Q: What does r²SCAN+rVV10 with HSE06 band edges give for C on Se's site in cristobalite-like GeSe2 [I-42d] (remark: such peaks were too low in GaN)?
A: The emission peak energy for radiative hole capture in charge state -2 is 1.17 eV.

Q: What does r²SCAN give for an O atom (bonded to 3 Ga; 3.04 Å from the defect) at interstitial H (charge -1; as a hydroxyl; nearest metals Ga at 2.6 Å, Ga at 2.6 Å, Ga at 2.8 Å, Ga at 2.9 Å and Ga at 3.1 Å) in a-Ga$_2$O$_3$ (remark: such values missed their lab check; a learned potential made the glass; metals trap two of the electrons, and in HSE06 such forms are almost never as stable as charge +1; includes a lasting rearrangement of the glass; the sign means little, as η is near 1)?
A: The ¹⁷O C_Q is 5.37 MHz and the η (EFG) is 0.91.

Q: What does PBEsol + non-self-consistent spin-orbit coupling on rescaled r²SCAN geometries give for a freestanding 0.64 nm thick membrane with (110) surface orientation, made of Al1 Ir1 [Pm$\bar{3}$m] (3 atomic layers, 300 K, current along [1-10]) (remark: not checked against measurements)?
A: The width-normalised Sharvin conductance G$_{Sh}$/W is 5.12 G₀/nm, the Sharvin conductance per unit cross section G$_{Sh}$/A is 0.625 ×10¹⁵ S/m², the specific ballistic conductance (G/A) divided by its bulk value is 2.04 and the ratio of electrical conductivity to that of the bulk for a common constant relaxation time is 1.68.

Q: What does transition-state theory on rev-vdW-DF2//r²SCAN+rVV10 give for MoO2Cl2 adsorbed on a full inhibitor layer of hexanethiol (bound by HexSH → C6H13* + S* + ½ H2; 2.6 per nm²), less one molecule per cell, on bare Mo(110) (1.54 nm² cell, gas at 10 Pa) (remark: not checked against measurements; the inhibitors move aside, over an unknown barrier; with estimated vibrations)?
A: The base-10 logarithm of the equilibrium fractional coverage of the intact adsorbate at 400 °C, without reactions is 0.0.

Task: estimate the PBEsol + Landauer transport result for the Σ57 (871)[-111] symmetric tilt grain boundary in fcc Rh (remark: the same calculation in r2SCAN missed its lab check; a lower structure may exist).
Answer: RA 0.249 fΩ m², mean electron reflection probability 36.4 % and Landauer conductance per unit area 1.464 ×10¹⁵ S/m²

Task: estimate the r²SCAN ΔSCF on r²SCAN+rVV10 geometries result for an O atom (bonded to O and Si of the surface) of reacted atomic O (turned into HO2 (with OH from the slab, on Si)) on α-quartz SiO$_2$(0001) surface at a geminal hydroxyl coverage of 9.7 nm⁻² (coverage 0.70 per nm²) (remark: its lab check passed, but had no case like this; other products may be lower; less sure, as electrons probably drifted into a level that the hole pulls down).
Answer: BE(O 1s) relative to E$_{vac}$ of the surface prior to adsorption (single-line experimental calibration) 539.18 eV, E$_B$(O 1s) − E$_B$(substrate O 1s) 1.17 eV and ΔBE_final(O 1s) vs. substrate peak 0.02 eV

Q: What does PBEsol ΔSCF on r²SCAN+rVV10 geometries give for a B atom (bonded to 3 C, and to Si of the surface) of intact adsorbed BMe3 on clean Si(100)-p(2×2) with buckled dimers (coverage 0.85 per nm²) (remark: not checked against measurements; at best metastable, as a reacted form is lower)?
A: The core-level B 1s binding-energy shift (relative to B bonded to 3 C in gaseous BMe3) is -3.79 eV.

Q: What does ωB97X-D3(BJ) give for gaseous TaMeCl2⁻ (doublet, anion of: dichloro(methyl)tantalum) (remark: a ground state's spin is unsure)?
A: The interatomic distance d(Ta-C) is 2.161 Å, the shortest distance from the central tantalum atom to a ligand chlorine atom is 2.335 Å, the longest center-to-ligand Ta–Cl distance is 2.383 Å, the smallest angle between Ta–C and Ta–Cl bonds at the same Ta atom is 92 deg, the largest ∠C–Ta–Cl is 126 deg and the ∠Cl–Ta–Cl is 142 deg.

Q: What does ωB97M-V//ωB97X-D3(BJ) give for gaseous Mo(C2H4)(CO)4⁺ (cation of: tetracarbonyl(ethylene)molybdenum)?
A: The multiplicity of the electronic ground state is 2.

Task: estimate the r²SCAN+rVV10 result for (Ca, Si)-codoped w-GaN with Ca on 8.33% and Si on 8.33% of cation sites (stress-free, one quasi-random Ga40Ca4Si4N48 cell, uniform polarization reversal through the layered hexagonal structure) (remark: this method missed its lab check; real films switch at far lower fields).
Answer: intrinsic coercive field from the maximum slope of the switching path, forward 42.8 MV/cm and homogeneous-switching coercive field from the path's steepest slope, backward 44.5 MV/cm

Task: estimate the HISS result for an O vacancy near the interface of HfO2 on Si(001) (5.3 Å into the amorphous HfO2 from interface 1, the upper (001) face of Si against HfO2, at a site bonded to 3 Hf) (remark: one site in one model; shallow levels aren't counted; the defect moves or rebonds away from this site; a lower structure may be missing).
Answer: stable charge q for E$_V$ ≤ E$_F$ ≤ E$_C$ of Si 2 e

Q: What does r²SCAN+rVV10 give for a single Ir atom adsorbed on Ru(0001) at a biaxial strain of −3% (remark: this method missed its lab check on metal adatoms)?
A: The E$_{ad}$, free-atom reference (negative for exothermic adsorption) is -5.841 eV.

Q: What does rev-vdW-DF2 give for the loss of one Cl atom from adsorbed AlCl$_2$ to the W(110) surface, leaving AlCl* and Cl*?
A: The d$_{TS}$(Al-Cl), breaking bond is 2.55 Å, the rigid-slab imaginary frequency at the first-order saddle point, given as a positive number is 69 cm^-1, the net atomic Bader charges summed over the adsorbate in the transition state is 0.08 e and the ZPE correction to the forward barrier is -0.01 eV.

Q: What does RPBE + transition-state theory with r²SCAN vibrations give for $\mathrm{V_{Cu}}$ in Cu [Fm$\bar{3}$m] (remark: the same calculation in r2SCAN missed its lab check on diffusion in compounds, but not in pure metals)?
A: The log10 D$_d$ (D$_d$ in cm²/s, diffusivity of the defect itself, T = 300 °C) is -7.8.

Q: What does detailed balance with unit sticking on r²SCAN+rVV10//rev-vdW-DF2 give for SiBr$_3$N(CH$_3$)$_2$ adsorbed on the Si-terminated NbSi$_2$(10$\bar{1}$2) surface (remark: the same calculation in rev-vdW-DF2 missed its lab check on binding energies)?
A: The log10 of the desorption rate constant in s⁻¹ at 200 °C is 10.5, the log10 of the desorption rate constant in s⁻¹ at 300 °C is 11.8 and the log10 of the desorption rate constant in s⁻¹ at 400 °C is 12.7.

Q: What does RPBE at r²SCAN's lattice give for the ($\mathrm{H_{i}}$ + $\mathrm{V_{Hf}}$) complex in hafnon (HfSiO$_4$) (charge -1, C1 symmetry, local vibrational mode: the 2nd highest of 3 found about its light atoms, mainly a stretch of Si-O, in a phonon gap) (remark: its lab check passed, but had no case like this; further local modes may be missing)?
A: The wave number within the harmonic approximation is 759 cm^-1.

Task: estimate the r²SCAN+rVV10 result for an isolated slab with 8 metal-atom layers built from bulk P21/c Hf$_{0.5}$Zr$_{0.5}$O$_2$ in the ($\bar{1}$01) orientation (Hf and Zr in alternate planes, with 3 HCl taken up on each face per 35 Å² cell) (remark: not checked against measurements).
Answer: absolute in-plane polar displacement of the cations with respect to the anions at mid-film 0.020 Å and magnitude of the cation off-centring relative to the anions, perpendicular to the surface, at the centre of the film 0.000 Å

Q: What does r²SCAN on r²SCAN+rVV10 geometries give for an Al atom (bonded to 3 Cl, and to N of the surface) of intact adsorbed AlCl3 on bare, distorted (100) surface of cubic TaN (coverage 0.65 per nm²) (remark: the thin slab distorts; the surface is metastable, as it has a lower form)?
A: The ground-state q$_{Bader}$(Al) is 2.38 e, the Bader charge of Al with the core hole (hole charge included) is 2.44 e and the core-hole-induced increase in the adsorbate's Bader electron count (overestimates CT) is 0.61.

Q: What does RPBE give for a single Co adatom on clean NiSi(010) (Pnma setting with b as the shortest axis) (remark: the same calculation in r2SCAN+rVV10 missed its lab check on metal adatoms; functionals disagree on its spin; the thin slab distorts; the surface is metastable, as it has a lower form)?
A: The E$_{ad}$, free-atom reference (negative for exothermic adsorption) is -4.625 eV.

Q: What does HSE06 (partly with r²SCAN force constants) + Boltzmann transport (3- and 4-phonon and isotope scattering) give for tetragonal rutile SnO$_2$ (averaged over directions) (remark: not checked against measurements)?
A: The phonon thermal conductivity at 300 K with mean free paths limited to 20 nm by boundary scattering is 12.3 W/m-K, the phonon thermal conductivity at 300 K with mean free paths limited to 100 nm by boundary scattering is 24.1 W/m-K and the phonon thermal conductivity at 300 K with mean free paths limited to 1000 nm by boundary scattering is 38.3 W/m-K.

Task: estimate the r²SCAN+rVV10 result for isolated Cr atom on a suspended pristine GaSe monolayer (remark: this method missed its lab check).
Answer: adsorption energy at the most stable site, relative to the isolated atom (positive = bound) 1.25 eV, E$_{TS}$ − E$_{free}$ atom for penetration through the sheet -0.22 eV, E$_f$ at the lowest-energy site (μ_Cr = bulk Cr) 2.49 eV and transition-state energy of through-layer migration, bulk chromium as reference 3.53 eV

Q: What does vdW-DF2 give for Hf(NEt2)4 adsorbed on TiN(111), with a full layer of NH in the places of the next N (coverage 0.68 per nm², intact) (remark: not checked against measurements; an idealized termination)?
A: The adsorption energy, negative when adsorption is favourable is -0.89 eV.

Q: What does r²SCAN give for the Ta adatom on Al/Ta-terminated D022 Al3Ta(112) (ideal cut) (remark: not checked against measurements; its lowest form is Ta on Al's site plus Al adatom; a lower path may exist; uses lower magnetic states in which it wasn't relaxed)?
A: The Vineyard frequency prefactor, [11$\bar{1}$] crossing hop is 0.48 THz and the ν$_{imag}$ at the saddle point (magnitude), across [11$\bar{1}$] is 1.2 THz.

Task: estimate the B3LYP-D4/C-PCM result for the first transition state in the aqueous cleavage of the Ti-O bond of Ti(OH)3-OSi(OH)3 (a cluster model of a silicate of Ti) by HF with H3O⁺ (3 further explicit waters, etchant at 1 mol/L, its parts already together, a path on which the metal first binds the new group; at this point: Ti-F forms and H transfer).
Answer: Ti–O distance to the leaving group 1.871 Å, imaginary frequency magnitude 118 cm^-1, length of the forming Ti–F bond 2.175 Å and angle between the incoming and leaving groups at the reaction center 85 deg